Computed values

GGA-PBEsol run on HfRh₃B(111) surface (space group Pm3̄m) finished: E_surf = 2.4 J/m2